clean Cu(111) surface, surface Cu atom (bonded to 9 Cu, and to C and Co of the adsorbate; 0.1 Å above the adsorbate-free surface's top heavy atom; one of 6 alike) beside reacted Co2(CO)8 (split into 2 × C4CoO4 (on Cu)), coverage 1.14 per nm² by r²SCAN+rVV10 (remark: other products may be lower) => shortest bond length Cu-Cu 2.50 Å, longest bond length Cu-Cu 2.58 Å, bond length Cu-C (to the adsorbate) 2.11 Å, bond length Cu-Co (to the adsorbate) 2.55 Å
cubic diamond (C), O_C-N_C complex, charge 0, spin 1/2, about Cs symmetry, nucleus: O with 2 C at 1.39 Å, part of the defect, 2.01 Å from the atom with the most spin by r²SCAN on HSE06 geometries (remark: in a test radical the isotropic part was over 25% off the all-electron value) => isotropic ¹⁷O hyperfine coupling a -215 MHz, axial ¹⁷O hyperfine coupling b (A∥ = a + 2b) -14.2 MHz
gaseous Mo(CO)5(CNMe), name: pentacarbonyl(methyl isocyanide)molybdenum by binary-encounter-Bethe (BEB) theory on G0W0 levels//ωB97X-D3(BJ) (remark: not checked against measurements) => total electron-impact ionization cross section at 50 eV 26.1 Å², total electron-impact ionization cross section at 70 eV 28.3 Å², total electron-impact ionization cross section at 100 eV 28.2 Å², total electron-impact ionization cross section at 200 eV 23.4 Å², total electron-impact ionization cross section at 500 eV 14.2 Å², total electron-impact ionization cross section at 1000 eV 8.74 Å²
zinc blende GaN co-doped with 12.5% Be and 12.5% Sn on the cation sites, stress-free, one quasi-random Ga36Be6Sn6N48 cell by DFT (LDA) (remark: not checked against measurements) => lattice constant a 4.450 Å
a free-standing (001) film of 6 cation layers cut from polar orthorhombic (Pca21) HfO2, polar axis c, with 1 HF taken up on each face per 26 Å² cell, faces named by its polarization as cut by LDA on r²SCAN+rVV10 geometries (remark: not checked against measurements; the film left that phase as it relaxed, and what it became depends on the search; rough, as the bare film leaves this phase) => energy change from the bare film (per HF taken up, negative if favorable) -2.787 eV
diffusion of subsurface H toward the Pt(111) surface, the most weakly bound atom of an adsorbed layer of 10.6 H atoms/nm² (5 per cell), with the others left on the surface, from its most stable site up to 2.15 Å deep to that on the surface, no tunneling by r²SCAN+rVV10 + harmonic transition-state theory on rescaled rev-vdW-DF2 geometries and vibrations (remark: not checked against measurements) => log10 of the rate constant in s⁻¹ (200 °C) 11.3, log10 of the rate constant in s⁻¹ (300 °C) 11.6, log10 of the rate constant in s⁻¹ (400 °C) 11.8
Al(N(CH3)2)Cl adspecies on (100)-oriented, aluminum-terminated NiAl by optB88-vdW//rev-vdW-DF2 (remark: the same calculation in rev-vdW-DF2 missed its lab check) => formation energy (against Al(s), CH4(g), NH3(g), HCl(g) and H2(g)) -1.99 eV
scission of the Si-N bond of Si(OH)3-NHSiH3 (a Si3N4 model cluster) by OH⁻ in aqueous solution, 1 further explicit water, etchant at 1 mol/L, associative path by LC-ωPBE-D3(BJ)/SMD//B3LYP-D4 (remark: this method missed its lab check; with so few waters the separated reactants lie too high, so the etchant seems too reactive) => Gibbs energy of the reactant complex relative to the separated reactants (25 °C) -20.5 kJ/mol, Gibbs energy of the first transition state relative to the separated reactants (Si-O forms and H transfer, 25 °C) 31.8 kJ/mol, Gibbs energy of the first intermediate relative to the separated reactants (adduct, 25 °C) -9.6 kJ/mol, Gibbs energy of the second transition state relative to the separated reactants (H transfer, 25 °C) 27.8 kJ/mol, Gibbs energy of the second intermediate relative to the separated reactants (adduct, 25 °C) 26.4 kJ/mol, Gibbs energy of the product complex relative to the separated reactants (25 °C) -45.0 kJ/mol
the reaction Ir(CH2CHCHCH2)* → Ir* + CH2CHCHCH2* on Ir(100) by harmonic transition-state theory on rev-vdW-DF2 (remark: this method missed its lab check on barriers) => log10 of the forward rate constant in s⁻¹ (200 °C) 3.2, log10 of the forward rate constant in s⁻¹ (300 °C) 4.9, log10 of the forward rate constant in s⁻¹ (400 °C) 6.1, log10 of the backward rate constant in s⁻¹ (300 °C, per site at unit coverages) 4.5
Ti5Si3 in P63/mcm, He trapped at a vacancy of Ti, the lowest of the inequivalent Ti sites by RPBE on rescaled r²SCAN geometries (remark: not checked against measurements) => log10 of the vacancies per host atom needed to trap half of the He (100 °C) -13.1, log10 of the vacancies per host atom needed to trap half of the He (400 °C) -7.6, log10 of the vacancies per host atom needed to trap half of the He (800 °C) -5.1
gaseous AlFCl, name: chlorofluoroaluminium by binary-encounter-Bethe (BEB) theory on G0W0 levels//ωB97X-D3(BJ) (remark: this method missed its lab check) => peak total electron-impact ionization cross section 7.23 Å²
clean Au(111) surface, band of the antisymmetric deformation of CH3 bonded to Si (mixed with the umbrella of CH3 bonded to N; 7 modes per cell) at the reacting site after the step SiMe3(NMe2) → SiMe3* + NMe2*, 1.2 nm² cell by DFT-PBEsol (remark: such values missed their lab check in r2SCAN+rVV10; the real surface's full reconstruction is left out; the product may have lower forms) => harmonic wavenumber (intensity-weighted mean) 1369 cm-1
HfSi2 in Cmcm, free-standing 0.47 nm thick (110) film, 8 atomic layers, both faces Si-terminated and cut 0.38 Å above the next Si layer, 300 K, current along [001] by DFT-r2SCAN (remark: not checked against measurements) => ballistic conductance per width 4.13 G₀/nm, ballistic conductance per cross-sectional area 0.676 ×10¹⁵ S/m², ratio to the bulk's ballistic conductance per area 1.62, ratio to the bulk's conductivity (at the same constant relaxation time) 1.33
ZrSiO4 in I41/amd, P on Si's site next to a vacancy of O, charge 0, spin 1/2, about Cs symmetry, nucleus: P with 3 O at 1.60 to 1.63 Å, part of the defect, 3.08 Å from the atom with the most spin by DFT-HSE06 (remark: the isotropic part lacks core polarization) => isotropic ³¹P hyperfine coupling a 945 MHz, axial ³¹P hyperfine coupling b (A∥ = a + 2b) 22.6 MHz
(2×1)-reconstructed Ge(100) surface with each dimer capped by one SH and one H and all SH on the same side of the row, band of the bend of SH bonded to Ge (one mode per cell) at the reacting site after the step S-H* + MoO2Cl2 → S-MoO2Cl* + HCl, 1.3 nm² cell by r²SCAN+rVV10 (remark: not checked against measurements; the product may have lower forms) => infrared intensity (per cell, field normal to the surface) 1.1 km/mol
monolayer MoS2 + 2.9 H/nm² adsorbed, 1.40 nm² cell by r²SCAN+rVV10 (remark: a rebuilt layer, which a real surface needn't reach) => highest occupied level of the slab (relative to vacuum) -5.26 eV, lowest unoccupied level of the slab (relative to vacuum) -4.32 eV
rhombohedral perovskite AlLaO3, diffusion of interstitial Li, path: the lowest for long-range travel, charge +1 by DFT-PBEsol (remark: rough, as the host's stress is far from linear; depends on the cell's size; not checked against measurements) => migration volume (positive if pressure raises the barrier) 2.2 Å³, slope of the migration barrier with tensile biaxial strain in the (001) plane -145 meV/%, slope of the migration barrier with tensile strain under uniaxial stress along [100] (minimum over orientations) -271 meV/%, slope of the migration barrier with tensile strain under uniaxial stress along [100] (maximum over orientations) 107 meV/%
Ruddlesden-Popper Sr5Ti4O13 with 2 Sn for Ti in 2 formula units, lowest arrangement found, stress-free, space group Cc, the ideal Ruddlesden-Popper cell's axes a ≤ b by DFT (LDA) (remark: the same calculation in r2SCAN+rVV10 missed its lab check; functionals disagree on whether it's polar; the cell is polar, so this may be a frozen ferroelectric's response) => soft-mode frequency along a 85 cm-1, soft-mode frequency along b 85 cm-1, soft-mode frequency along c 239 cm-1, soft-mode share of the ionic permittivity along a 0.11, soft-mode share of the ionic permittivity along b 0.11, soft-mode share of the ionic permittivity along c 0.19
alpha-quartz SiO2 in P3221, Mg on Si's site next to Mg on Si's site, in its lowest form at each charge by DD-r²SCAN (remark: the supercell may bias an open shell's anisotropy; depends on the cell's size; not checked against measurements) => lowest principal value of the elastic dipole (positive if it expands the crystal) (charge -1, Fermi level at the valence band top) -3.1 eV, middle principal value of the elastic dipole (positive if it expands the crystal) (charge -1, Fermi level at the valence band top) 7.2 eV, highest principal value of the elastic dipole (positive if it expands the crystal) (charge -1, Fermi level at the valence band top) 14.5 eV
Ruddlesden–Popper (RP) compound Ca5Hf4O13, stress-free by HSE06 on r²SCAN+rVV10 geometries (remark: not checked against measurements) => energy relative to 4 perovskite CaHfO3 + 1 rock-salt CaO 192.1 meV per formula unit
amorphous In-Ga-Zn oxide (In:Ga:Zn = 1:4:1), O atom (bonded to 1 In, 2 Ga and 1 Zn; 2.43 Å from the defect) at an O vacancy holding two H (charge 0; as two H on metals; the missing O was bonded to 1 In, 1 Ga and 1 Zn; nearest metals Ga at 1.7 Å, Zn at 2.1 Å, In at 2.3 Å, Ga at 3.3 Å and Ga at 3.7 Å) by DFT-r2SCAN (remark: such values missed their lab check; a learned potential made the glass) => quadrupole coupling C_Q of ¹⁷O 3.70 MHz, field-gradient asymmetry η 0.65
second intermediate in the aqueous cleavage of the Sn-O bond of SnF3-OSi(OH)3 (a cluster model of a silicate of Sn) by HF with H3O⁺, 3 further explicit waters, etchant at 1 mol/L, its parts already together, a path on which the metal first binds the new group; at this point: with the bond whole and a new group other than water on the metal by B3LYP-D4/C-PCM => Sn-O distance (bond to the leaving group) 2.167 Å
a 4-atom Mg cluster on Al(111), lowest heaped or upright form by r²SCAN+rVV10 => shortest Mg-Mg distance within the cluster 2.98 Å, shortest distance to a surface Al atom 2.81 Å, net Hirshfeld spin moment on the cluster 0.3 μB, adhesion energy against the free cluster frozen in this shape (positive if bound) 3.58 eV
P substituting for Co at the coincidence interface of B20 CoSi(001) with Ta-terminated WC-type TaN(0001), one solute atom per 1.54 nm², matched at 8:21 surface cells, rotated by 0°, TaN strained by -0.5% and -1.5% by RPBE (remark: not checked against measurements; an idealized interface, with no sites tried inside the TaN; a lower, rearranged form isn't counted; the interface was relaxed in a higher electronic state; the solute relaxes over 1 Å off that site) => segregation energy from a substitutional site in bulk CoSi (negative if bound) (most stable site) -2.54 eV
the gas-phase dissociation LaCp2Br⁻ → LaCpBr⁻ + Cp by ωB97M-V//ωB97X-D3(BJ) (remark: not checked against measurements; spin-contaminated) => dissociation energy at 0 K 4.35 eV
INT2 of the aqueous Ge–Si bond cleavage in the GeH(OH)2–SiH3 cluster (SiGe model) by OH⁻ with N(CH3)4⁺, 3 further explicit waters, etchant at 1 mol/L, its parts already together, associative path; at this point: with the bond broken and a new group on the center by B3LYP-D4/C-PCM => Ge-Si distance (bond to the leaving group) 5.901 Å
amorphous Ga-Zn oxide (Ga:Zn = 5:1), Ga atom (bonded to 4 O; 2.59 Å from the defect) at interstitial H (charge +1; as a hydroxyl; nearest metals Ga at 2.3 Å, Ga at 2.4 Å, Ga at 2.5 Å, Ga at 2.6 Å and Ga at 3.4 Å) by HSE06 on r²SCAN geometries (remark: such values missed their lab check; a learned potential made the glass; includes a lasting rearrangement of the glass) => quadrupole coupling C_Q of ⁷¹Ga 23.7 MHz
SiC in P63mc, interstitial O at the C core of the basal 90° Shockley partial, 4H polytype, Burgers vector 1/3⟨1-100⟩, line along ⟨11-20⟩, glide plane (0001), core structure: glide set, with the double-period reconstruction, one defect per 12.3 Å of line by dielectric-dependent r²SCAN hybrid on r²SCAN geometries (remark: the same calculation in r2SCAN missed its lab check in Si; the core shifts or is rebuilt, so it depends on the defects' spacing) => binding energy to the dislocation (positive if they attract, Fermi level at mid-gap, charge +1 at the core and 0 in the bulk) 4.64 eV
hexagonal BN, C_B defect, net spin 1 μB at charge 0 and 0 μB at charge -1 by DFT-r2SCAN (remark: such energies were too low in their lab check) => vertical photoionization energy (electron release from charge -1) 0.87 eV, vertical emission energy if radiative (hole capture at charge -1) 3.92 eV
near-interface Ge vacancy in SiO2/Si0.75Ge0.25(001) (Si0.75Ge0.25 pseudomorphic to Si), 6.1 Å into the Si0.75Ge0.25 from interface 2, at a site bonded to 1 Ge + 3 Si by DFT-r2SCAN (remark: one site in one model; shallow levels aren't counted; a nearby site is lower; a lower state of another sort isn't counted) => stable charge with the Fermi level at the VBM of Si0.75Ge0.25 0.00 e, stable charge with the Fermi level at the CBM of Si0.75Ge0.25 -1 e
AlGa3P4 in P-43m, #215, Ir_Ga defect, an ordered alloy by r²SCAN with HSE06 band edges (remark: a charge may not be stable) => highest stable charge 2 e, lowest stable charge -2 e
isolated Hf(ads) at step B (triangular microfacet) of Ru(0001) by transition-state theory on r²SCAN+rVV10 with PBEsol's prefactor (remark: this method missed its lab check on barriers; the program warned about an electronic state; the slab's magnetism may be an artefact; the prefactor is assumed, and may be tenfold off) => rate per path of descending the step by exchange (25 °C) 53 s⁻¹, rate per path of descending the step by exchange (100 °C) 7000 s⁻¹, rate per path of descending the step by exchange (250 °C) 1.8e+06 s⁻¹, rate per path of descending the step by exchange (400 °C) 3.9e+07 s⁻¹